Calculations on Sn4C3Ge [P3m1] with PW91 yield a mean atomic volume of 19.4 Å3/atom.